First-principles data

[HSE06] KNa2P (space group #59): formation enthalpy = -0.33 eV atom⁻¹
[r²SCAN+rVV10] SnGeIn2S5 (space group #160): formation enthalpy = -0.60 eV atom⁻¹
[r2SCAN] LiCu2VSe3S (space group #8): formation enthalpy = -0.80 eV atom⁻¹
[r²SCAN+D3(BJ)] MgYCuGa (space group #216): formation enthalpy = -0.39 eV atom⁻¹